SiH<sub>2</sub>OC(CF<sub>3</sub>)(CHC(CF<sub>3</sub>)(O))/Rh(211) was studied in rev-vdW-DF2 (remark: some starts fell apart, so it may be short-lived), where its shortest O-Rh distance (adsorbate O, surface Rh) equals 2.13 angstrom, its shortest C-Rh distance (adsorbate C, surface Rh) equals 2.08 angstrom, its shortest Si-Rh distance (adsorbate Si, surface Rh) equals 2.31 angstrom, its shortest H-Rh distance (adsorbate H, surface Rh) equals 1.68 angstrom, its longest oxygen-carbon bond length in the adsorbate equals 1.42 angstrom and its largest C-C bond length inside the adsorbate equals 1.54 angstrom.